DFT results

a-InGaZnO<sub>4</sub>, O atom (bonded to 1 In, 1 Ga and 1 Zn; 3.47 Å from the defect) at interstitial H (charge -1; as a hydroxyl; nearest metals Zn at 2.4 Å, Zn at 2.6 Å, In at 2.8 Å, In at 2.8 Å and In at 2.9 Å)
functional: HSE06 on r2SCAN geometries
remark: such values missed their lab check; a learned potential made the glass; it may ionize in a larger cell; metals trap two of the electrons, and in HSE06 such forms are almost never as stable as charge +1
oxygen-17 quadrupolar coupling C_Q: 5.41 MHz